First-principles data

bare (110) face of NiAl, surface Ni atom (bonded to 6 Al and 3 Ni, and to N of the adsorbate; level with the adsorbate-free surface's top heavy atom) beside intact adsorbed benzotriazole, adsorbate coverage of 1.08 per nm² by r2SCAN on r2SCAN+rVV10 geometries -> Bader charge of Ni (ground state) -1.19 e, Bader charge of Ni (with the core hole, counting its charge) -0.48 e
bare NiSi(010), in the setting Pnma, whose b is the shortest axis, surface Ni atom (bonded to 4 Si, and to N of the adsorbate; 0.1 Å above the adsorbate-free surface's top heavy atom) beside intact adsorbed benzotriazole, coverage 0.89 per nm² by r2SCAN on r2SCAN+rVV10 geometries (remark: the thin slab distorts; the surface is metastable, as it has a lower form) -> Bader charge of Ni (ground state) -0.29 e, Bader charge of Ni (with the core hole, counting its charge) 0.05 e